Task: estimate the WC result for N4TiV2W [Pmm2] (under biaxial strain of -0.8% in the (001) plane).
Answer: electronic density of states near the Fermi level (within about 0.2 eV) 0.160 states/eV per atom

Task: estimate the PBE result for NaCl-type scandium bismuthide.
Answer: electronic density of states near the Fermi level (within about 0.2 eV) 0.195 states/eV per atom and average Fermi velocity 6.450 10⁵ m/s

Q: What does r2SCAN give for Ag3Ni3Sn2 [R3m] (pressure: 20 GPa)?
A: The electronic density of states near the Fermi level (within about 0.2 eV) is 0.405 states/eV per atom.

Task: estimate the r2SCAN+rVV10 result for Cu3Au-type Au3Pd.
Answer: electronic density of states near the Fermi level (within about 0.2 eV) 0.330 states/eV per atom

Q: What does r2SCAN give for WC-type niobium mononitride (under biaxial strain of +0.5% in the (0001) plane)?
A: The electronic density of states near the Fermi level (within about 0.2 eV) is 0.086 states/eV per atom, the strain energy is 1.270 meV per atom and the average of the two in-plane principal stresses (tension taken as positive) is 3.769 GPa.

Task: estimate the LDA result for ordered Hf0.5Zr0.5Ge [P4/mmm].
Answer: electronic density of states near the Fermi level (within about 0.2 eV) 0.232 states/eV per atom and average Fermi velocity 4.227 10⁵ m/s

Q: What does PBE give for Si2TaZr [R-3m]?
A: The electronic density of states near the Fermi level (within about 0.2 eV) is 0.582 states/eV per atom, the average Fermi velocity is 4.315 10⁵ m/s, the polarization-averaged intraband plasma energy is 4.345 eV, the ab-plane unscreened plasma frequency is 4.356 eV, the c-axis Drude plasma frequency is 4.321 eV and the ρ0λ averaged over transport directions is 12.94 10⁻¹⁶ Ω m².

Q: What does r2SCAN give for MoCo2B4 [Immm]?
A: The electronic density of states near the Fermi level (within about 0.2 eV) is 0.257 states/eV per atom.

Task: estimate the PBEsol result for Ca2LiMg [Fm-3m].
Answer: electronic density of states near the Fermi level (within about 0.2 eV) 1.101 states/eV per atom and average Fermi velocity 4.395 10⁵ m/s

Task: estimate the PBE result for delta-titanium mononitride.
Answer: electronic density of states near the Fermi level (within about 0.2 eV) 0.423 states/eV per atom and average Fermi velocity 7.045 10⁵ m/s

Task: estimate the vdW-DF-C09 result for YAlSi [Cmcm] (on the lattice of YAlGe).
Answer: electronic density of states near the Fermi level (within about 0.2 eV) 0.282 states/eV per atom

Q: What does PBEsol give for BaCo2LaO6 [P4/mmm] (magnetic moments reversed on every other (001) plane)?
A: The electronic density of states near the Fermi level (within about 0.2 eV) is 0.816 states/eV per atom and the relative energy (reference: run with ferromagnetic initial moments) is 89.95 meV per Co atom.

Q: What does PBE give for NbS4V [Cmmm] (pressure: 8 GPa)?
A: The electronic density of states near the Fermi level (within about 0.2 eV) is 0.612 states/eV per atom.

Task: estimate the SCAN result for NPTi2 [P4/mmm].
Answer: electronic density of states near the Fermi level (within about 0.2 eV) 0.559 states/eV per atom and average Fermi velocity 5.430 10⁵ m/s

Task: estimate the LDA result for L10 CuNi (remark: doubtful).
Answer: electronic density of states near the Fermi level (within about 0.2 eV) 1.068 states/eV per atom

Q: What does PBEsol give for Cu3Rh [Cmme] (in the CoCu3 lattice)?
A: The electronic density of states near the Fermi level (within about 0.2 eV) is 0.644 states/eV per atom.